- Al diffusion along the coincidence interface of Rh(111) with Al-terminated α-Al2O3(0001), commensurate 3:1 interface supercell, rotated 30°, Al2O3 strained -2.2%/-2.2%: DFT-PBEsol (remark: the same calculation in r2SCAN missed its lab check; an idealized interface; the cell's two interfaces act on each other across the thin layer) Em of the substitutional Al–Rh vacancy pair along [-101] 1.63 eV, Em of the substitutional Al–Rh vacancy pair along [1-21] 1.63 eV, diffusion barrier of the Al interstitial or interstitialcy along [-101] 1.62 eV, diffusion barrier of the Al interstitial or interstitialcy along [1-21] 1.62 eV